compound; symmetry; method; lowest ω_opt(Γ) (< 0 if imaginary) [cm^-1]; basal-plane resistivity due to electron-phonon scattering at 300 K [μΩ cm]; phonon contribution to the c-axis resistivity at 300 K [μΩ cm]; EPC constant λ; electron mean free path λ (300 K) [nm]
Ir2Cu3Al3; P-62m; DFT-PBEsol; 79.02; 12.34; 14.59; 0.285; 11.45